Computed values

Task: estimate the PBEsol result for U2SOTe2 (space group P21/m) (2 + 2 superlattice).
Answer: volume 21.9 Å³ per atom

Q: What does PBEsol+DMFT give for Mo3MnIn2C2 (space group P3m1)?
A: The largest lasting moment of a d shell in the paramagnet is 1.244 μB, the largest instantaneous moment of a d shell is 2.271 μB and the mass enhancement of the quasiparticles is 1.912.

Task: estimate the WC result for orthorhombic PdAu2Se (space group Cmcm).
Answer: density of states within about 0.4 eV of the Fermi level 0.375 states/eV per atom

Task: estimate the r2SCAN+rVV10 result for NiPdB (space group P4/nbm) (2 + 2 superlattice).
Answer: density of states within about 0.4 eV of the Fermi level 0.523 states/eV per atom